With r2SCAN+rVV10, we obtain for cubic MgAl<sub>2</sub>O<sub>4</sub>(100)/cubic VN(100) (remark: an idealized interface; this method failed its lab check) an inverse interfacial capacitance density including ionic relaxation of 0.3 m²/F and an extra SiO₂-equivalent thickness with electronic and lattice screening of 0.1 angstrom.

Calculations on Rh(001) on PdSi(111) (MnP structure) with r2SCAN+rVV10 (remark: this method failed its lab check) yield a work of separation of 4.69 J m⁻², a work of adhesion (capped at twice the metal surface energy) of 4.69 J m⁻² and a Young contact angle θ<sub>Y</sub> of 58 °.

Calculations on monolayer HfS2 on Al(111) with r2SCAN+rVV10 yield a work of separation without relaxation of 0.508 J m⁻², an out-of-plane spacing between the 2D layer and the electrode of 2.832 angstrom, a contact work function of 4.111 eV and a VL shift on addition of the two-dimensional layer of 0.981 eV.

Calculations on the cubic Li<sub>2</sub>AgSb(110)/tetragonal SnO<sub>2</sub>(100) heterointerface with r2SCAN+rVV10 with HSE06 band edges yield a valence band offset (film relative to the substrate) of 3.82 eV and a conduction band offset (film relative to the substrate) of 1.63 eV.

Calculations on orthorhombic NdBO<sub>3</sub>(100)/rhombohedral CaCO<sub>3</sub>(10-14) with r2SCAN+rVV10 yield a work of separation of 1.30 J m⁻², a d<sub>min</sub> (film–substrate) of 2.29 angstrom and an interface dipole Δ of 0.17 eV.

With r2SCAN+rVV10, we obtain for tetragonal Sn(100)/tetragonal MnF<sub>2</sub>(101) (remark: this method failed a lab check: work of separation) a work of separation of 0.39 J m⁻².

With r2SCAN+rVV10 with HSE06 band edges, we obtain for the orthorhombic BaPdS<sub>2</sub>(010)/orthorhombic BaSiO<sub>3</sub>(001) heterointerface a valence band offset (film relative to the substrate) of 2.42 eV and a conduction band offset (film relative to the substrate) of -2.84 eV.

Calculations on orthorhombic CaTiO<sub>3</sub>(010)/tetragonal ZnSnP<sub>2</sub>(100) with r2SCAN+rVV10 yield a work of separation of 0.61 J m⁻², a d<sub>min</sub> (film–substrate) of 1.59 angstrom and an interface dipole Δ of -0.62 eV.

Calculations on the TaO<sub>1.52</sub>N<sub>0.65</sub>–ML WS<sub>2</sub> interface with dielectric-dependent PBE0 (remark: a learned potential made the glass; this method failed its lab check) yield a computed E<sub>g</sub> (insulator) of 3.812 eV.

Calculations on I4/mmm TiAl3(112) on Ima2 Ca2Ga2O5(010) with r2SCAN+rVV10 (remark: this method failed a lab check: work of separation) yield a work of separation of 1.80 J m⁻².

With r2SCAN+rVV10 with HSE06 band edges, we obtain for an AuIn<sub>2</sub>(111) contact to ML HfSe<sub>2</sub> (remark: this method failed a lab check: a barrier's change between two contacts, against spectra) a Φ<sub>Bn</sub> of 0.218 eV and a Φ<sub>Bp</sub> of 0.918 eV.

With r2SCAN+rVV10 with HSE06 band edges, we obtain for the cubic BP(110)/cubic TbNiSb(110) heterointerface (remark: 4f levels left out) a valence band offset (film relative to the substrate) of -0.29 eV and a conduction band offset (film relative to the substrate) of 1.22 eV.

With dielectric-dependent PBE0, we obtain for the Sc<sub>0.8</sub>Mg<sub>0.2</sub>O<sub>1.4</sub>–GaN interface (remark: a learned potential made the glass) a computed E<sub>g</sub> (insulator) of 5.965 eV.

With r2SCAN with HSE06 band edges, we obtain for the Tl–SiGe(110) interface a Φ<sub>Bn</sub> of 0.80 eV and a Φ<sub>Bp</sub> of 0.24 eV.

Calculations on P63/mmc NiSb(0001) on R-3c Al6Ge5(11-20) with r2SCAN+rVV10 (remark: this method failed a lab check: work of separation) yield a work of separation of 3.18 J m⁻².

Calculations on the Pd(111)–BaO-ended BaSnO<sub>3</sub>(001) (cubic perovskite type) interface with r2SCAN+rVV10 yield a vertical distance across the interface of 2.49 angstrom.